First-principles data

Formula; Space group; Case; Method; Mean atomic volume [Å³ per atom]
Cd4CuO5; R3m, #160; at 8 GPa; PBEsol; 14.2
Sn3CuPd2; R-3c, #167; -; PBEsol; 19.3